Computed values

formula  case  functional  remark  result
GaN (gallium nitride)  $\mathrm{Cd_{Ga}}$–$\mathrm{F_{N}}$ pair, charge -1  r2SCAN meta-GGA  such values missed their lab check  initial-state N 1s core-level binding energy shift relative to the pristine crystal for an atom 3.7 Å from the defect center -0.63 eV
cubic BN  $\mathrm{Mg_{B}}$–$\mathrm{H_{i}}$ pair, charge 0  r2SCAN meta-GGA  such values missed their lab check  initial-state N 1s core-level binding energy shift relative to the pristine crystal for an atom 0.4 Å from the defect center 0.47 eV; nitrogen 1s initial-state chemical shift in binding energy, referenced to the perfect lattice and averaged over the 3 atoms in the lower-valued of 2 distinct sets lying 2.7 Å from the centre of the defect -1.62 eV; average initial-state N 1s core-level shift (CLS, binding-energy scale) from pristine bulk for 3 atoms in the shell 2.7 Å from the defect center, higher in value of the shell's 2 environments 0.36 eV
sinoite (N$_{2}$OSi$_{2}$)  $\mathrm{Cu_{Si}}$, charge -3  r2SCAN meta-GGA  such values missed their lab check  initial-state N 1s core-level binding energy shift relative to the pristine crystal for an atom 1.9 Å from the defect center -3.57 eV; mean initial-state N 1s binding energy shift of 2 atoms at 2.0 Å from the defect centre, relative to the pristine crystal -3.65 eV; initial-state O 1s core-level binding energy shift relative to the pristine crystal for an atom 2.0 Å from the defect center -4.32 eV; mean initial-state N 1s binding energy shift of 2 atoms at 3.3 Å from the defect centre, relative to the pristine crystal -2.05 eV; initial-state O 1s core-level binding energy shift relative to the pristine crystal for an atom 3.4 Å from the defect center -1.98 eV; initial-state N 1s core-level binding energy shift relative to the pristine crystal for an atom 3.4 Å from the defect center -1.88 eV